| Crystal | Method | Total energy change from the initial state [eV] |
|---|---|---|
| Si: the Si(001) surface with 2 As, 1 P and 1 H added, structure 9909cb | PBEsol | -4.19 |